Calculated properties

| Formula | Symmetry | Functional | Result |
|---|---|---|---|
| VCo5Ga2 | I4/mmm | r2SCAN | volume 11.7 Å³/atom |
| Zn4AsPI2 | I-4 | r²SCAN+rVV10 | distance to the next valence band 0.00 eV |
| La2Co2Br | P-6m2 | r2SCAN | magnetisation 0.24 T; spin polarisation at Fermi level -43 % |
| Sr3Ga2HfO8 | P-3m1 | r²SCAN shifted to the HSE06 gap | refractive index at 589 nm (across c) 1.86; refractive index at 589 nm (along c) 1.93 |
| LaRuAsO | P4/nmm | r2SCAN | mean Bader charge (La) 2.01 e; mean Bader charge (Ru) -0.20 e; mean Bader charge (As) -0.46 e; mean Bader charge (O) -1.35 e |
| NbTe3 | P2_1/m | r²SCAN+rVV10 | states at the Fermi level per eV per atom of its element (Nb 4d) 0.45; states at the Fermi level per eV per atom of its element (Te 5s) 0.006; states at the Fermi level per eV per atom of its element (Te 5p) 0.12 |
| Fe4Ni7Pd | P-1 | r2SCAN | electrons per atom (filled shells, Fe 3d) 6.6; band centre from the Fermi level (filled shells, Fe 3d) -3.35 eV; electrons per atom (filled shells, Ni 3d) 8.8; band centre from the Fermi level (filled shells, Ni 3d) -2.29 eV; electrons per atom (filled shells, Pd 4d) 9.3; band centre from the Fermi level (filled shells, Pd 4d) -3.92 eV |
| BaIr4B4 | P42/n | r2SCAN | states at the Fermi level 0.48 per eV per atom |
| rhombohedral B4C | R-3m | r2SCAN | mean Bader charge (B) 0.22 e; mean Bader charge (C) -0.88 e |
| LaNiIn3 | Pnma | r2SCAN | plasma frequency 3.25 eV; rms Fermi velocity 4.62 ×10⁵ m/s; resistivity times mean free path 22.5 ×10⁻¹⁶ Ω m²; lowest plasma frequency 2.02 eV; highest plasma frequency 4.54 eV; resistivity times mean free path along best axis 11.6 ×10⁻¹⁶ Ω m² |
| indium(II) oxide | I4/mmm | r²SCAN shifted to the HSE06 gap | theoretical onset above band gap 0.02 eV; onset of direct absorption at 10 per μm 3.61 eV; efficiency of an ideal solar cell 0.5 μm thick by direct absorption 28.9 % |
| C23H14N2 | P21 | HSE06 | theoretical least direct gap 2.62 eV; theoretical band gap with spin-orbit coupling 2.50 eV |